Computed values

[r²SCAN+D3(BJ)-ATM+SOC] Ta3W (P4/mmm) (remark: doubtful): mixing energy relative to W and Ta in the Im-3m structure = -38.40 meV atom⁻¹